First-principles data

formula	system	theory	remark	ligand uptake energy (negative = exothermic) [eV]
F-covered monoclinic HfO2(-111), 18.3 F atoms/nm²	reaction Hf(dmae)* + F* + Hdmae(g) → Hf(dmae)2* + HF(g) (dmae = 2-dimethylaminoethoxide) at a top Hf atom (originally bonded to 6 F; already out on the surface, 6.3 Å from its lattice site), in a rebuilt form of the surface, 1.31 nm² cell	RPBE//r2SCAN+rVV10	not checked against measurements; includes a rearrangement of the surface; the last uptake includes an O atom's return to its site; the surface has many rebuilt forms, and lower ones may exist; the surface is metastable, as it has a lower form	-0.15